rhombohedral In7AsSb6 [#160], neutral missing Sb atom (site 4 of 6), 42-atom supercell, referenced to the pure elements by PBEsol => defect formation energy 2.12 eV
tetragonal Sc2Ni9Ga [#123], Zn-on-Ni substitution (site 3 of 4), 1-in-36 replacement by PET-OMat-S (machine-learned potential) => substitution energy -0.26 eV
tetragonal Cr6N2AsP [#121] by HSE12 (remark: doubtful) => energy of mixing from Cr3NAs and Cr3NP in the I4/mcm structure -5.978 meV/atom
La2PdCu3As4 [C222], Li substituting for Cu (4-fold site), 1 in 9 by r2SCAN+SOC => density of states within about 0.4 eV of the Fermi level 0.291 states/eV per atom
orthorhombic tantalum pentoxide [#59] by PBEsol+U => calculated widest gap near the Fermi level 2.226 eV, calculated gap between filled and empty levels 2.226 eV; vs expt.: Ta2O5 (phase not stated): band gap = 4.0 eV (n-type)
4H-cadmium bromide, isolated sheet, layer count 4 by HSE06+D3 => electron affinity 3.89 eV
orthorhombic ScPdIn2 [#63] by HSE12s => density of states within about 0.2 eV of the Fermi level 0.333 states/eV per atom
TaFe2Pt [I-4m2], (100) surface, 5.6 Å film by HSE06 => calculated band gap 0.00 eV
cubic Y2RuNi [#225], neutral missing Ru atom, supercell size: 32 atoms by PBEsol => density of states within about 0.4 eV of the Fermi level 0.600 states/eV per atom
rhombohedral Ir3Al4 [#166], (0001) slab, film 6.7 angstroms in thickness by HSE06 => density of states within about 0.2 eV of the Fermi level 0.363 states/eV per atom
ScRhCuSi2 [I-4m2], neutral Si-on-Cu antisite, 25-atom cell by HSE06 => density of states within about 0.4 eV of the Fermi level 0.385 states/eV per atom
TaMo7N8 [Cm], neutral Mo vacancy (site 4 of 5), 32-atom cell, from the pure elements by r2SCAN-L (remark: doubtful: it includes the strain energy of another functional's geometry) => defect formation energy 0.76 eV
Ba2CaAu3Sn4 [P-4m2], neutral Ba interstitial, 30-atom cell by r2SCAN => largest shift of a host atom 1.231 Å
trigonal Nb4MoCN4 [#156], neutral N antisite on the C site, supercell size: 40 atoms by PBEsol => density of states within about 0.4 eV of the Fermi level 0.171 states/eV per atom
tetragonal Ca3YPt4 [#139], neutral missing Pt atom, supercell size: 32 atoms by r2SCAN+SOC (remark: doubtful) => density of states within about 0.4 eV of the Fermi level 0.336 states/eV per atom
SnGe2 [Cm], Sb substituting for Ge (site 6 of 8), 1 in 24 by LDA => density of states within about 0.4 eV of the Fermi level 0.176 states/eV per atom
Pt3Ag [I4/mmm] by r2SCAN+SOC => density of states within about 0.4 eV of the Fermi level 0.981 states/eV per atom
lithium niobate-type magnesium titanate by r2SCAN+rVV10 => calculated widest gap near the Fermi level 3.890 eV, calculated gap between filled and empty levels 3.890 eV; vs expt.: MgTiO3 (R-3): band gap = 3.7 eV (298 K)
BaSrIn, thin (110)-oriented layer, ca. 14 Å thick, outermost barium exchanged for calcium by PBEsol => work function 2.91 eV
orthorhombic TaNbWMo [#35], neutral Ta antisite on the W site, supercell size: 36 atoms by PBEsol (remark: doubtful) => density of states within about 0.4 eV of the Fermi level 0.718 states/eV per atom
ScAl5N6 [P31m] by HSE06 => volume 10.9 Å³/atom
monoclinic Mg2CdTe3 [#9], Bi-on-Te substitution (site 1 of 3), 1-in-18 replacement by MACE-MPA-0+D3(BJ) (machine-learned potential) => substitution energy 1.68 eV
HfCrP [Pnma], (001) surface, 14.9 Å film by PBEsol => surface energy 2.44 J/m2
trigonal Ti2TaB6 [#162], neutral Ta antisite on the Ti site, supercell size: 54 atoms by optB88-vdW => density of states within about 0.4 eV of the Fermi level 0.234 states/eV per atom